InMe3 adsorbed on α-cristobalite SiO2(101) with 4.9 OCH3 per nm², associative (non-dissociative) adsorption at 0.61 nm⁻² by r2SCAN+rVV10 (remark: at best metastable, as a reacted form is lower in r2SCAN+rVV10) => shortest In_ads–O_surf bond distance 2.44 Å, largest In-C bond length change, adsorbed minus free molecule 0.019 Å